Computed values

- GaF3(01-12) with one added GaF3 unit, ligand transfer F* + SiCl2(CH3)2 → Cl* + SiFCl(CH3)2, which hands Cl to the added Ga atom (originally bonded to 6 F), 2.01 nm² cell: ωB97M-V//r2SCAN+rVV10 (remark: not checked against measurements; the product has a lower form) reaction energy (from the separated reactants to the separated products) -0.47 eV
- an adatom of Cl on free-standing monolayer 2H-WTe2: rev-vdW-DF2 (remark: not checked against measurements) formation energy when neutral (from Cl2 gas) -0.17 eV
- Zr(NMe2)4 adsorbed on hydroxylated wurtzite ZnO(0001), with 5.6 bridging OH per nm², coverage 0.92 per nm², intact: HSE06-D3//r2SCAN+rVV10 (remark: not checked against measurements; the slab has an unscreened polarization field; a bond of the surface opens) adsorption energy (negative if bound) -3.29 eV
- a-In–Ga–Zn–O with cation ratio In:Ga:Zn = 5:1:6, O atom (bonded to 1 In and 3 Zn; 3.25 Å from the defect) at interstitial H (charge +1; as a hydroxyl; nearest metals In at 2.4 Å, Zn at 2.5 Å, In at 2.6 Å, In at 2.7 Å and In at 3.0 Å): r2SCAN meta-GGA (remark: such values missed their lab check; a learned potential made the glass) quadrupole coupling C_Q of ¹⁷O 2.39 MHz, field-gradient asymmetry η 0.69
- hydrolytic Si–O bond scission by water alone in aqueous SiF₃-OTi(OH)₃ (a molecular model of titanium silicate), 3 further explicit waters, in pure water, associative path: ωB97M-V/SMD//B3LYP-D4 (remark: this method missed its lab check; the vibrations don't confirm a saddle; includes the metal's uptake of water; the metal may hold too few waters; forms with a further bridge, which can be much lower, were left out) Gibbs energy of the third transition state relative to the separated reactants (Si-O breaks, 25 °C) 38.2 kJ/mol
- transition state of the gas-phase abstraction Rh(EtCp)(CO)2 + OH → Rh(cyclo[C(CHCH3)CHCHCHCH])(CO)2 + H2O, doublet path: ωB97X-D3(BJ) C-H distance (breaking bond) 1.34 Å, C-H Mayer bond order (breaking bond) 0.54, O-H distance (forming bond) 1.27 Å, O-H Mayer bond order (forming bond) 0.44
- the gas-phase reaction CaMe2 → CaMe + Me: a collision-limit estimate on PBE0-D3(BJ) (remark: not checked against measurements) log10 of an upper bound on the high-pressure rate constant in s⁻¹ (200 °C) -6.0, log10 of an upper bound on the high-pressure rate constant in s⁻¹ (300 °C) -2.2, log10 of an upper bound on the high-pressure rate constant in s⁻¹ (400 °C) 0.5
- a-In–Ga–Zn–O with cation ratio In:Ga:Zn = 2:1:3, Zn atom (bonded to 4 O; 3.60 Å from the defect) at an O vacancy (charge +2; the missing O was bonded to 3 In and 1 Zn; nearest metals In at 2.2 Å, Zn at 2.4 Å, In at 2.4 Å, In at 2.5 Å and Zn at 2.8 Å): LAK on r2SCAN geometries (remark: such values missed their lab check; a learned potential made the glass) quadrupole coupling C_Q of ⁶⁷Zn -16.1 MHz